Computed values

At the DFT (r2SCAN) level, a Zn atom (bonded to 4 O; 2.91 Å from the defect) at an O vacancy (charge +2; the missing O was bonded to 1 In, 1 Ga and 1 Zn; nearest metals In at 2.1 Å, Zn at 2.2 Å, Ga at 2.4 Å, Zn at 2.9 Å and Zn at 3.0 Å) in amorphous InGaZnO4 (remark: such values missed their lab check; a learned potential made the glass) shows a C_Q(⁶⁷Zn) of 34.8 MHz and an asymmetry η$_Q$ of the quadrupole coupling tensor of 0.56.